DFT results

1. rhombohedral In5P2As2Sb (R3m): PET-MAD-S 1.6 (machine-learned potential) lowest ω_opt(Γ) (< 0 if imaginary) 30.47 cm^-1
2. InGa2P3 (I-4m2), +1.2% biaxial strain in the (001) plane: GFN1-xTB (tight binding) V/N 23.7 Å^3/atom
3. Co2MnIn (Fm-3m): PBEsol N(E) within ~0.2 eV of EF 0.823 states/eV per atom, average band velocity magnitude at EF 1.981 10⁵ m/s, spin polarization near the Fermi level 33.23 %, Voigt–Reuss–Hill shear modulus 71.15 GPa, Hill-averaged Young's modulus 188.8 GPa, elastic stiffness coefficient c11 229.0 GPa
4. Ga2Al2N3P (P3m1): PET-OMat-S (machine-learned potential) formation energy -0.70 eV per atom
5. Ti2PdAl8 (P4/mmm): WC V/N 16.0 Å^3/atom
6. monoclinic YAsS2 (Cm): mTASK average electron effective mass 0.47 mₑ
7. B4PAsSb2 (I-42m), -1.5% biaxial strain in the (001) plane: PBEsol on HSE06 bands+SOC (remark: doubtful) directionally averaged electron mobility at 300 K 871.1 cm² V⁻¹ s⁻¹, electron mobility (strain-plane average, 300 K) 673.7 cm² V⁻¹ s⁻¹, 300 K electron mobility, perpendicular to the plane of strain 1266 cm² V⁻¹ s⁻¹, hole mobility μh at 300 K (averaged over directions) 4573 cm² V⁻¹ s⁻¹, mean in-plane hole mobility at 300 K (plane of strain) 4334 cm² V⁻¹ s⁻¹, hole mobility μ⊥ at 300 K (perpendicular to the strain plane) 5052 cm² V⁻¹ s⁻¹
8. Cd2ZnSSe2 (P3m1): r2SCAN theoretical minimum direct band gap 1.254 eV
9. trigonal Si3Ge2Sn (P3m1): MACE-MPA-0 (machine-learned potential) V/N 23.6 Å^3/atom
10. NbRu5Si4 (P4/mmm): WC V/N 13.1 Å^3/atom
11. triclinic Hg3As2Br2 (P-1): LDA average electron effective mass 0.17 mₑ
12. AgInAu (Ima2): r2SCAN formation energy -0.10 eV per atom
13. SrCa4Bi2O2 (Pmm2): MACE-MPA-0 (machine-learned potential) Voigt–Reuss–Hill shear modulus 27.45 GPa, Hill-averaged Young's modulus 68.43 GPa, maximum zone-centre phonon frequency ω_max of the modelled cell 390.6 cm^-1, excess enthalpy over a mechanical mixture of P4/mmm Sr5Bi2O2 and P4/mmm Ca5Bi2O2 5.629 meV/atom, νH 0.246, polycrystalline longitudinal sound velocity 4.063 km s⁻¹
14. tetragonal TaAgCo2 (P4/mmm), on the lattice of TaAgAl2: WC N(E) within ~0.2 eV of EF 0.974 states/eV per atom, average band velocity magnitude at EF 3.771 10⁵ m/s
15. trigonal W2Mo2S7Se (P3m1), -1.5% biaxial strain in the (0001) plane: r2SCAN+D3(BJ) lowest ω_opt(Γ) (< 0 if imaginary) 18.55 cm^-1
16. hexagonal TiPdAl (P63/mmc): HSE06 formation energy -0.77 eV per atom
17. tetragonal MoZn2Ga (P4/mmm): r2SCAN electron-phonon resistivity at 300 K 38.3 uOhm cm
18. Ca2IrPt3 (R-3m): PBEsol (remark: without LO-TO splitting) highest Γ-point phonon frequency 229 cm^-1
19. rhombohedral ZrTaC (R3m): SevenNet-l3i5 (machine-learned potential) bulk modulus B0 172 GPa
20. monoclinic CuNiGe3O8 (Cm), -2.25% biaxial strain in the (100) plane: HSE06 maximum local spin moment 1.735 μ_B, direction-averaged in-plane stress σip (positive for tension) -10.84 GPa
21. Al3NiPt4 (I4/mmm): LAK N(E) within ~0.4 eV of EF 0.408 states/eV per atom
22. trigonal MgYIr2Ga2 (P-3m1), +2% biaxial strain in the (0001) plane, other dimensions held: HSE06 (remark: without LO-TO splitting) highest Γ-point phonon frequency 288 cm^-1
23. orthorhombic Pb3CdSn2Te6 (Amm2): r2SCAN unit cell dimension a 6.427 Å, unit-cell parameter b 6.434 Å, c 19.18 Å, theoretical density 7.271 g cm⁻³, average nearest-neighbor distance 3.109 Å
24. tetragonal ScAlN2 (P4/mmm): HSE06 theoretical minimum direct band gap 1.821 eV
25. rhombohedral BaMgAg2 (R-3m): LDA formation energy -0.25 eV per atom
26. beta1-Cu3Al (Fm-3m), +2% biaxial strain in the (111) plane, other dimensions held: EAM (force field) lowest ω_opt(Γ) (< 0 if imaginary) 141.0 cm^-1
27. trigonal MgAs2O6 (P-31m), -2.4% uniaxial strain along [11-20]: TPSS total energy per atom referenced to zero strain 5.585 meV/atom, longitudinal stress in uniaxial tension (+) or compression (−) -6.976 GPa
28. V2Cu3 (I4/mmm), on the lattice of V2Co3: r2SCAN (remark: without LO-TO splitting) highest Γ-point phonon frequency 316 cm^-1
29. L12 Ni3Pd: LAK N(E) within ~0.2 eV of EF 1.176 states/eV per atom, average band velocity magnitude at EF 2.825 10⁵ m/s, spin polarization near the Fermi level -75.17 %, maximum local spin moment 0.989 μ_B
30. monoclinic RhCuTe4 (P2/m), at 4 GPa: MACE-MPA-0 (machine-learned potential) lowest ω_opt(Γ) (< 0 if imaginary) 62.66 cm^-1
31. 8H-SiC (P63mc), -3% uniaxial strain along [1-100]: HSE06 theoretical bandgap energy 2.26 eV [experiment: unstrained SiC (8H, P63mc): band gap 2.86 eV (indirect, exciton gap)]
32. triclinic Ag4Sn2Se3STe2 (P1): MACE-MPA-0+D3(BJ) (machine-learned potential) V/N 28.4 Å^3/atom